First-principles data

a-InGaZnO$_{4}$, O atom (bonded to 1 Ga and 2 Zn; 3.30 Å from the defect) at an O vacancy (charge +2; the missing O was bonded to 1 In and 2 Ga; nearest metals In at 2.1 Å, Ga at 2.6 Å, Ga at 2.7 Å, Ga at 2.8 Å and Zn at 3.0 Å) by r2SCAN (remark: such values missed their lab check; a learned potential made the glass; includes a lasting rearrangement of the glass) → ¹⁷O QCC (C_Q) 4.84 MHz, η (EFG) 0.08